Computed values

Ag3Dy2RbTe5 (space group Cmcm); r2SCAN (remark: 4f moments left out); total magnetic moment per atom 0.00 μ_B/atom
CuGeP3Si (space group Cm); HSE06; total magnetic moment per atom 0.00 μ_B/atom
Zr2CH (space group P3m1); r2SCAN; total magnetic moment per atom 0.16 μ_B/atom
L12 Pt3In (space group Pm-3m); r2SCAN+rVV10; total magnetic moment per atom 0.00 μ_B/atom